Relaxed structures from a DFT study of B on C's site next to a vacancy of C in SiC (F-43m); 3C polytype

They can include metastable forms, forms that only their symmetry keeps from distorting, and reference structures, such as a clean host or a free molecule. Many lattices were held, and may come from another functional. Learned potentials proposed many of the starting structures, and made any amorphous part.

A supercell with the defect (1 B, 43 C and 45 Si atoms, charge +1), relaxed in r2SCAN:
89
Lattice="6.535 6.535 -4.3567 -6.535 4.3567 -6.535 -6.535 4.3567 6.535" pbc="T T T"
C -1.102 9.782 -9.8
Si -2.233 10.819 -8.769
C -1.087 7.623 -7.622
C -3.262 9.807 -7.612
C 1.086 9.784 -7.615
Si -0.001 6.535 -6.528
Si -4.354 6.561 -6.536
Si -2.169 8.707 -6.532
Si 2.187 8.698 -6.519
Si 0.061 10.823 -6.478
Si -4.366 10.896 -6.538
C -3.257 11.971 -5.454
C -5.45 14.134 -5.469
B -5.47 5.409 -5.422
C -1.09 5.443 -5.448
C -3.249 7.644 -5.444
C 1.094 7.622 -5.433
C -5.443 9.809 -5.445
C -1.092 9.811 -5.448
Si -2.18 6.534 -4.356
Si 2.177 6.522 -4.36
Si -6.453 6.662 -4.437
Si -4.341 8.73 -4.365
Si -6.538 10.898 -4.36
Si -4.361 13.084 -4.352
Si -4.321 4.339 -4.332
Si 0.009 8.705 -4.345
Si -2.173 10.895 -4.344
C -1.085 3.265 -3.266
C 1.09 5.449 -3.273
C -1.09 7.626 -3.27
C 3.287 7.633 -3.255
C -7.628 9.813 -3.269
C -3.266 9.809 -3.266
C 1.094 9.801 -3.267
C -5.446 11.982 -3.274
C -3.243 5.443 -3.244
C -5.449 7.655 -3.239
Si 0 2.176 -2.176
Si -2.164 4.357 -2.17
Si 2.167 4.353 -2.195
Si -4.343 6.538 -2.189
Si -0.002 6.533 -2.184
Si -6.538 8.741 -2.172
Si -2.179 8.713 -2.179
Si 2.174 8.711 -2.176
Si -8.717 10.893 -2.176
Si -4.361 10.896 -2.179
Si 0.002 10.886 -2.172
Si -6.535 13.06 -2.179
Si -8.757 6.579 -2.133
C -1.111 1.085 -1.113
C -3.265 3.267 -1.086
C 1.09 3.288 -1.101
C -5.456 5.46 -1.106
C -1.085 5.452 -1.083
C -7.613 7.619 -1.099
C -3.272 7.627 -1.092
C 1.089 7.618 -1.098
C -9.798 9.802 -1.094
C -5.449 9.813 -1.083
C -1.093 9.799 -1.093
C -3.276 11.981 -1.095
Si -2.165 2.178 -0.01
Si -4.351 4.348 0.002
Si 0.01 4.374 -0.011
Si -6.537 6.535 0.009
Si -2.183 6.54 -0.004
Si -8.727 8.717 0.008
Si -4.362 8.713 -0.003
Si -0.004 8.705 -0.01
Si -2.187 10.89 -0.011
C -1.116 3.297 1.093
C -7.614 5.438 1.091
C -3.281 5.457 1.084
C -9.779 7.599 1.093
C -5.451 7.624 1.086
C -1.093 7.625 1.087
C -3.27 9.8 1.087
Si -0.025 10.872 2.144
Si -2.188 4.383 2.176
Si -8.703 6.527 2.182
Si -4.368 6.534 2.179
Si -6.54 8.711 2.177
Si -2.198 8.696 2.171
C -3.257 3.262 3.256
C -5.445 5.439 3.269
C -3.277 7.618 3.267
Si -4.365 4.36 4.372

A supercell with the defect (1 B, 43 C and 45 Si atoms, charge +1), relaxed in HSE06:
89
Lattice="6.535 6.535 -4.3567 -6.535 4.3567 -6.535 -6.535 4.3567 6.535" pbc="T T T"
C -1.102 9.783 -9.799
Si -2.236 10.818 -8.771
C -1.087 7.624 -7.622
C -3.261 9.808 -7.612
C 1.086 9.785 -7.614
Si -0.001 6.535 -6.528
Si -4.353 6.562 -6.537
Si -2.168 8.707 -6.533
Si 2.187 8.698 -6.519
Si 0.063 10.821 -6.476
Si -4.366 10.896 -6.538
C -3.256 11.97 -5.455
C -5.45 14.133 -5.469
B -5.47 5.408 -5.422
C -1.09 5.443 -5.448
C -3.249 7.644 -5.444
C 1.094 7.622 -5.433
C -5.443 9.809 -5.445
C -1.092 9.812 -5.448
Si -2.18 6.533 -4.356
Si 2.177 6.523 -4.36
Si -6.449 6.667 -4.441
Si -4.341 8.73 -4.365
Si -6.538 10.898 -4.36
Si -4.361 13.083 -4.353
Si -4.32 4.337 -4.332
Si 0.009 8.705 -4.345
Si -2.173 10.895 -4.344
C -1.085 3.265 -3.265
C 1.09 5.45 -3.273
C -1.09 7.626 -3.27
C 3.287 7.634 -3.254
C -7.627 9.813 -3.269
C -3.266 9.809 -3.266
C 1.094 9.801 -3.267
C -5.446 11.982 -3.274
C -3.242 5.442 -3.244
C -5.45 7.654 -3.239
Si 0.001 2.176 -2.176
Si -2.164 4.357 -2.17
Si 2.168 4.353 -2.194
Si -4.343 6.537 -2.189
Si -0.002 6.533 -2.184
Si -6.538 8.741 -2.171
Si -2.179 8.713 -2.179
Si 2.173 8.711 -2.176
Si -8.717 10.893 -2.177
Si -4.361 10.897 -2.179
Si 0.003 10.886 -2.172
Si -6.535 13.06 -2.179
Si -8.758 6.579 -2.132
C -1.112 1.085 -1.114
C -3.266 3.267 -1.085
C 1.09 3.288 -1.101
C -5.457 5.46 -1.106
C -1.085 5.452 -1.083
C -7.613 7.618 -1.1
C -3.273 7.627 -1.092
C 1.089 7.618 -1.099
C -9.797 9.802 -1.094
C -5.449 9.813 -1.083
C -1.093 9.799 -1.093
C -3.276 11.981 -1.095
Si -2.165 2.178 -0.01
Si -4.352 4.349 0.002
Si 0.01 4.374 -0.011
Si -6.537 6.535 0.009
Si -2.183 6.54 -0.004
Si -8.727 8.716 0.008
Si -4.362 8.714 -0.003
Si -0.004 8.705 -0.011
Si -2.187 10.89 -0.012
C -1.117 3.298 1.094
C -7.614 5.438 1.091
C -3.282 5.457 1.084
C -9.779 7.598 1.093
C -5.451 7.625 1.086
C -1.093 7.625 1.088
C -3.27 9.8 1.087
Si -0.026 10.871 2.143
Si -2.188 4.383 2.177
Si -8.702 6.526 2.182
Si -4.369 6.535 2.179
Si -6.54 8.711 2.177
Si -2.198 8.697 2.171
C -3.257 3.261 3.256
C -5.444 5.439 3.269
C -3.277 7.618 3.267
Si -4.364 4.359 4.372

A supercell with the defect (1 B, 43 C and 45 Si atoms, charge +1), relaxed in PBEsol:
89
Lattice="6.535 6.535 -4.3567 -6.535 4.3567 -6.535 -6.535 4.3567 6.535" pbc="T T T"
C -1.1 9.783 -9.799
Si -2.221 10.829 -8.759
C -1.086 7.623 -7.622
C -3.261 9.808 -7.61
C 1.086 9.785 -7.617
Si 0.001 6.536 -6.527
Si -4.355 6.561 -6.534
Si -2.169 8.706 -6.532
Si 2.185 8.7 -6.519
Si 0.052 10.833 -6.491
Si -4.367 10.895 -6.537
C -1.093 9.813 -5.45
C -3.254 11.97 -5.457
C -5.449 14.132 -5.47
B -5.472 5.405 -5.42
C -1.089 5.443 -5.449
C -3.25 7.641 -5.443
C 1.095 7.623 -5.432
C -5.444 9.807 -5.443
Si -0.004 4.355 -4.358
Si -2.18 6.532 -4.356
Si 2.18 6.523 -4.357
Si -6.466 6.653 -4.425
Si -4.343 8.727 -4.365
Si -6.538 10.898 -4.36
Si -4.357 13.083 -4.355
Si -4.317 4.335 -4.332
Si 0.009 8.707 -4.348
Si -2.173 10.894 -4.344
C -1.083 3.265 -3.265
C 1.09 5.45 -3.273
C -1.09 7.626 -3.272
C 3.29 7.635 -3.253
C -7.629 9.813 -3.269
C -3.267 9.807 -3.266
C 1.093 9.802 -3.268
C -5.444 11.981 -3.277
C -3.241 5.442 -3.244
C -5.451 7.653 -3.237
Si 0.002 2.176 -2.175
Si -2.163 4.357 -2.168
Si 2.169 4.355 -2.193
Si -4.343 6.538 -2.189
Si -0.003 6.533 -2.184
Si -6.538 8.742 -2.17
Si -2.179 8.713 -2.18
Si 2.173 8.711 -2.177
Si -8.718 10.893 -2.175
Si -4.361 10.896 -2.181
Si 0.003 10.886 -2.172
Si -6.533 13.06 -2.181
Si -8.748 6.572 -2.142
C -1.111 1.085 -1.115
C -3.266 3.268 -1.087
C 1.091 3.287 -1.099
C -5.459 5.461 -1.109
C -1.084 5.451 -1.081
C -7.612 7.618 -1.1
C -3.272 7.628 -1.092
C 1.088 7.618 -1.099
C -9.799 9.801 -1.092
C -5.448 9.814 -1.083
C -1.093 9.799 -1.094
C -3.277 11.982 -1.096
Si -2.165 2.178 -0.011
Si -4.355 4.349 -0.001
Si 0.01 4.371 -0.008
Si -6.537 6.536 0.009
Si -2.183 6.54 -0.004
Si -8.727 8.715 0.007
Si -4.361 8.714 -0.003
Si -0.005 8.704 -0.012
Si -2.188 10.891 -0.012
C -1.119 3.296 1.094
C -7.613 5.437 1.091
C -3.284 5.458 1.082
C -9.777 7.597 1.091
C -5.451 7.626 1.087
C -1.094 7.626 1.088
C -3.269 9.801 1.088
Si -0.026 10.869 2.14
Si -2.191 4.384 2.175
Si -8.701 6.526 2.183
Si -4.369 6.535 2.18
Si -2.199 8.698 2.173
C -3.257 3.261 3.255
C -5.443 5.438 3.269
C -3.277 7.618 3.268
Si -4.363 4.358 4.372

A supercell with the defect (1 B, 43 C and 45 Si atoms, charge +1), relaxed in RPBE:
89
Lattice="6.535 6.535 -4.3567 -6.535 4.3567 -6.535 -6.535 4.3567 6.535" pbc="T T T"
C -1.099 9.786 -9.797
Si -2.215 10.835 -8.753
C -1.086 7.623 -7.622
C -3.259 9.81 -7.61
C 1.084 9.787 -7.618
Si 0.001 6.535 -6.527
Si -4.357 6.56 -6.533
Si -2.169 8.706 -6.532
Si 2.184 8.702 -6.519
Si 0.045 10.839 -6.497
Si -4.367 10.895 -6.537
C -1.093 9.814 -5.452
C -3.253 11.969 -5.458
C -5.449 14.132 -5.47
B -5.473 5.405 -5.418
C -1.089 5.442 -5.45
C -3.251 7.641 -5.443
C 1.095 7.623 -5.432
C -5.444 9.808 -5.443
Si -2.18 6.532 -4.357
Si 2.181 6.523 -4.356
Si -6.468 6.649 -4.422
Si -4.344 8.726 -4.365
Si -6.538 10.899 -4.359
Si -4.356 13.083 -4.357
Si -4.318 4.337 -4.333
Si 0.009 8.708 -4.348
Si -2.174 10.894 -4.345
C -1.083 3.265 -3.265
C 1.091 5.45 -3.272
C -1.09 7.627 -3.272
C 3.291 7.635 -3.251
C -7.629 9.813 -3.269
C -3.268 9.807 -3.266
C 1.093 9.802 -3.268
C -5.443 11.982 -3.277
C -3.241 5.442 -3.245
C -5.452 7.651 -3.237
Si 0.003 2.176 -2.175
Si -2.163 4.356 -2.169
Si 2.171 4.357 -2.193
Si -4.343 6.537 -2.189
Si -0.003 6.533 -2.184
Si -6.539 8.741 -2.171
Si -2.179 8.713 -2.18
Si 2.173 8.711 -2.176
Si -8.718 10.893 -2.175
Si -4.361 10.896 -2.181
Si 0.003 10.886 -2.172
Si -6.533 13.06 -2.181
Si -8.742 6.565 -2.148
C -1.111 1.085 -1.114
C -3.266 3.268 -1.087
C 1.091 3.287 -1.099
C -5.46 5.462 -1.111
C -1.085 5.451 -1.081
C -7.612 7.616 -1.102
C -3.272 7.628 -1.092
C 1.088 7.618 -1.099
C -9.799 9.801 -1.091
C -5.448 9.814 -1.083
C -1.094 9.8 -1.094
C -3.277 11.983 -1.096
Si -2.165 2.178 -0.011
Si -4.356 4.349 -0.003
Si 0.01 4.37 -0.007
Si -6.537 6.535 0.009
Si -2.183 6.54 -0.003
Si -8.727 8.714 0.005
Si -4.361 8.714 -0.002
Si -0.005 8.705 -0.011
Si -2.188 10.891 -0.012
C -1.119 3.295 1.095
C -7.614 5.437 1.091
C -3.284 5.458 1.082
C -9.777 7.598 1.091
C -5.451 7.625 1.086
C -1.094 7.627 1.089
C -3.269 9.802 1.088
Si -0.025 10.87 2.142
Si -2.19 4.384 2.176
Si -8.701 6.526 2.183
Si -4.369 6.535 2.18
Si -6.539 8.712 2.177
Si -2.198 8.7 2.174
C -3.255 3.259 3.255
C -5.442 5.438 3.27
C -3.276 7.619 3.269
Si -4.361 4.357 4.372
